{"formula": "Nb2 Ru3 V1", "sg": "Pmma", "xc": "r²SCAN+rVV10", "frequency of ⁵¹V's highest NQR line [MHz]": 0.35}